* InAlP2 [P-4m2], Mo on Al's site: DD-RSH-CAM nearest-neighbor Mo-P distance (charge state +1) 2.38 Å, Mo off-site displacement, q = +1 0.01 Å, nearest-neighbor Mo-P distance (charge state 0) 2.43 Å, Mo off-site displacement, q = 0 0.14 Å, nearest-neighbor Mo-P distance (charge state -1) 2.47 Å, Mo off-site displacement, q = -1 0.05 Å